Calculated properties

compound, system, theory, remark, quadrupole coupling C_Q of ¹⁷O [MHz]
a-InGaZnO4 (cooling rate 270 K/ps), "O atom (bonded to 2 In and 1 Ga at 1.87 to 2.10 Å), defect-free, quenched sample 3", LAK on r2SCAN geometries, such values missed their lab check; a learned potential made the glass, 5.51